| compound | system | theory | remark | result |
|---|---|---|---|---|
| amorphous SiO2 containing one OH for every six silicon atoms (simulated as Si36O75H6) | one CO molecule | r2SCAN on r2SCAN+rVV10 geometries | not checked against measurements; the glass is a bond-switching model | E_sol (most stable site, vs. free gas, < 0 if bound, median of 5 cells) -0.11 eV |
| OSG network (SiCOH) of composition Si30C10O55H30 with a third as many CH3 groups as silicon atoms | one Xe atom | PBE0-D3(BJ) on r2SCAN+rVV10 geometries | not checked against measurements; the glass is a bond-switching model | E_sol (most stable site, vs. free gas, < 0 if bound, median of 5 cells) -0.31 eV |
| amorphous SiCN:H with a hydrogen content of 21 at.% (simulation cell Si46N32C26H28) | one CO2 molecule | r2SCAN on r2SCAN+rVV10 geometries | not checked against measurements; the glass is a bond-switching model; for the intact gas, which may also react with the glass; in some cells counted from a lower form of the glass | E_sol (most stable site, vs. free gas, < 0 if bound, median of 5 cells) -0.07 eV |
| hydrogenated amorphous silicon carbide (a-SiC:H, 42 at.% H, Si40C44H60 cell) | one CO2 molecule | r2SCAN+rVV10 | not checked against measurements; the glass is a bond-switching model; for the intact gas, which may also react with the glass | E_sol (most stable site, vs. free gas, < 0 if bound, median of 5 cells) -0.23 eV; solution energy E_sol including ZPE at the lowest-energy site (vs. the free gas, negative = bound, median of 5 cells) -0.20 eV |